First-principles data

| crystal | case | method | remark | lowest removal energy found among the sites, with any ligands supplied by the surface [eV] |
|---|---|---|---|---|
| H adsorbed on clean Cu(110), coverage 11.2 nm⁻² | removal of one surface atom as CuH(g), A = 0.72 nm² per surface cell | rev-vdW-DF2//r2SCAN+rVV10 | not checked against measurements; an upper bound | 3.45 |
| Cl adsorbed on clean Pt(111), coverage 7.5 nm⁻² | removal of one surface atom as PtCl2(g), A = 0.80 nm² per surface cell | RPBE//r2SCAN+rVV10 | not checked against measurements; an upper bound | 1.58 |
| HF-adsorbed a-Al₂O₃ (9.9 HF/nm², initially bare surface) | removal of one surface atom as H2O(g), A = 1.11 nm² per surface cell | rev-vdW-DF2//r2SCAN+rVV10 | not checked against measurements; a rebuilt layer, which a real surface needn't reach; an upper bound; one patch of a glass that a learned potential made; the slab may be too thin | 0.85 |
| Cl-covered RuAl(110) at a coverage of 8.0 Cl atoms/nm², starting from the clean surface | removal of one surface atom as AlCl3(g), A = 1.00 nm² per surface cell | rev-vdW-DF2//r2SCAN+rVV10 | not checked against measurements; an upper bound; r2SCAN+rVV10's magnetism here may be an artefact | 3.72 |
| Si0.5Ge0.5(100), with OH on each dimer's Si and H on its Ge, on alternate sides of the row, after replacing 3.3 OH per nm² by Cl | removal of one surface atom as SiCl(g), A = 1.23 nm² per surface cell | rev-vdW-DF2//r2SCAN+rVV10 | not checked against measurements; an upper bound; one random arrangement of the alloy | 5.14 |
| I-covered NiAl(110) at a coverage of 13.0 I atoms/nm², starting from the clean surface | removal of one surface atom as Ni(g), A = 0.92 nm² per surface cell | RPBE//r2SCAN+rVV10 | not checked against measurements; a rebuilt layer, which a real surface needn't reach; an upper bound | 2.52 |
| initially bare MgO(100) with 0.7 O per nm² removed and 2 F put in place of each | removal of one surface atom as MgF2(g), A = 1.41 nm² per surface cell | rev-vdW-DF2//r2SCAN+rVV10 | not checked against measurements; an upper bound | 6.19 |
| otherwise bare Y₂O₃(111) slab in the bixbyite structure carrying 3.1 adsorbed HCl per nm² | removal of one surface atom as YCl3(g), A = 1.94 nm² per surface cell | rev-vdW-DF2//r2SCAN+rVV10 | not checked against measurements; a rebuilt layer, which a real surface needn't reach; an upper bound | 7.29 |
| Si(100)-(2×1), with one H on each dimer atom | removal of one surface atom as SiH(g), 1.18 nm² cell | r2SCAN+rVV10 | not checked against measurements; an upper bound | 6.92 |
| F-covered TiN(100) at a coverage of 11.2 F atoms/nm², starting from the clean surface | removal of one surface atom as TiF(g), A = 0.71 nm² per surface cell | RPBE//r2SCAN+rVV10 | not checked against measurements; an upper bound; the slab may be too thin | 6.26 |
| rearranged configuration of a-Si₃N₄ with surface NH₂ and NH after HF adsorption at 1.7 molecules/nm² | removal of one surface atom as NH3(g), A = 1.16 nm² per surface cell | RPBE//r2SCAN+rVV10 | not checked against measurements; a rebuilt layer, which a real surface needn't reach; an upper bound; one patch of a glass that a learned potential made | 1.22 |
| F adsorbed on clean Ru(0001), coverage 1.3 nm⁻² | removal of one surface atom as Ru(g), A = 0.76 nm² per surface cell | r2SCAN+rVV10 | not checked against measurements; an upper bound | 8.10 |
| 4H-SiC(0001), with one H on each top Si atom, after adsorbing 12.2 H per nm² | removal of one surface atom as CH4(g), A = 0.98 nm² per surface cell | rev-vdW-DF2//r2SCAN+rVV10 | not checked against measurements; a rebuilt layer, which a real surface needn't reach; an upper bound; on the hexagonally stacked one of this polytype's two terraces | 0.01 |
| half-monolayer (2×1)-O structure on Mo(110), with O in threefold-coordinated hollows, after adsorbing F at an areal density of 21.5 × 10¹⁴ cm⁻² | removal of one surface atom as MoOF4(g), A = 1.12 nm² per surface cell | r2SCAN+rVV10 | not checked against measurements; a rebuilt layer, which a real surface needn't reach; an upper bound | 2.83 |
| GaN(0001), with OH on three in four of the top Ga atoms and H2O on the rest, after replacing 8.6 OH per nm² by Cl | removal of one surface atom as GaCl3(g), 1.05 nm² cell | rev-vdW-DF2//r2SCAN+rVV10 | not checked against measurements; a rebuilt layer, which a real surface needn't reach; an upper bound; the polar slab has an unscreened field; the starting surface has a lower form | 2.56 |
| AlN(10-10), with one OH on each top Al and one H on each top N, after replacing 6.5 OH per nm² by Cl | removal of one surface atom as AlCl3(g), A = 0.93 nm² per surface cell | HSE06//r2SCAN+rVV10 | not checked against measurements; an upper bound; the starting surface has a lower form | 5.60 |